{"formula": "Ca5Ni2Sb", "sg": "I4/mcm", "xc": "PBEsol", "V/N [Å^3/atom]": 26.1}
{"formula": "Al2Mg2S5", "sg": "No. 164", "xc": "r2SCAN", "theoretical density [g/cm³]": 2.40, "E_compound − E_competing phases [meV/atom]": 22, "cohesive energy of the solid [eV atom⁻¹]": 4.25}
{"formula": "SrAl2Te2Se2", "sg": "Cccm", "case": "(011) surface", "xc": "the study of adsorption in HSE06 (starting from r2SCAN+rVV10's structures)", "DFT-HSE06 adsorption energy of atomic oxygen [eV]": 0.78, "DFT-HSE06 adsorption energy of atomic sulfur [eV]": -0.04, "E_ads(O) − E_ads(S) (HSE06) [eV]": 0.82}
{"formula": "AgGaSe4Zn2", "sg": "No. 121", "case": "neutral Vac_Ga defect", "xc": "r2SCAN", "M_tot(with vacancy) − M_tot(pristine) [μB]": 1}